Crystal & Symmetry & System & Functional & Remark & Energy of substitution [eV] \\
\hline
molybdenite (molybdenum disulphide) & No. 194 & W on the Mo site, +0.75% biaxial strain in the (0001) plane, 1/8 doping & PET-OMat-S+D3(BJ) (machine-learned potential) & - & 0.18 \\
HgCd₂S₂Se & No. 156 & Ga on the Cd site (next to 1 S and 3 Se), 1 of 8 replaced & PBEsol & - & 0.23 \\
ordered NbW₀.₅Mo₀.₅Se₄ & No. 25 & Br on the Se site (site 2 of 4), 1 of 16 replaced & MS2 & doubtful: it includes the strain energy of another functional's geometry & -0.56 \\
ZrV₂ & No. 141 & Na on the Zr site, +2.4% biaxial strain in the (001) plane, 1/8 doping & PET-OMat-S (machine-learned potential) & - & 3.06 \\
HfMoN₂ & No. 156 & Na on the Hf site, 1 of 9 replaced & SevenNet-l3i5 (machine-learned potential) & - & 1.16 \\
K3SbSe4 & R3c & S substituting for Se (4-fold site), 1 in 16 & PBEsol & - & -0.11 \\
ordered PbSe₀.₂Te₀.₈ & No. 69 & Ga on the Pb site (next to 4 Se and 2 Te), 1 of 15 replaced & PET-OMat-S (machine-learned potential) & doubtful & 0.76 \\
gallium arsenide (GaAs) & - & Te on the As site, 1 of 16 replaced & PBEsol & doubtful: it includes the strain energy of another functional's geometry & 0.95 \\